At the DFT (PBEsol) level, the (001) surface of MoGe2O6 (C2/c) (10.6 Å film) shows a surface energy of 0.41 J/m².
According to PET-OMAD-S (machine-learned potential), the (11-20) Hf2AlC MAX phase surface (P63/mmc) (6.5 Å film) has a surface energy of 2.25 J/m².
At the HSE06 hybrid DFT level, the (100) CaNiPN surface (P4/nmm) (9.0 Å film) (remark: doubtful: it includes the strain energy of another functional's geometry) shows a surface energy of 1.29 J/m².
According to vdW-DF3-opt2, the (010) HfSn2GeO8 surface (Cmmm) (10.0 Å film) (remark: doubtful: it includes the strain energy of another functional's geometry) has a surface energy of 1.38 J/m².
According to DFT (PBEsol), the (100) surface of AgCuAl2S4 (I-42m) (5.3 Å film) has a surface energy of 1.16 J/m².
At the PET-MAD-S 1.6 (machine-learned potential) level, the (100) Ti3SnC surface (P4/mbm) (8.9 Å film) (remark: doubtful) shows a surface energy of 2.34 J/m².
According to DFT (PBEsol), the (11-20) surface of Ti2InN (R-3m) (6.1 Å film) has a surface energy of 1.97 J/m².
At the HSE06 hybrid DFT level, the (110) Fr2NaAsBr6 surface (Fm-3m) (15.6 Å film) shows a surface energy of 0.11 J/m².
According to HSEsol, the (110) surface of CoAgCu (C2/m) (10.1 Å film) (remark: doubtful: it includes the strain energy of another functional's geometry) has a surface energy of 1.30 J/m².
According to DFT (PBEsol), the (100) surface of La4SnSe3 (I4/mmm) (15.4 Å film) has a surface energy of 0.59 J/m².
At the DFT-LDA level, the (001) Mg4Pt2Ga3 surface (C2/m) (10.9 Å film) (remark: doubtful: it includes the strain energy of another functional's geometry) shows a surface energy of 1.21 J/m².
At the HSE12 level, the (110) RuCo2Al3 surface (P4/mmm) (6.1 Å film) (remark: doubtful: it includes the strain energy of another functional's geometry) shows a surface energy of 2.53 J/m².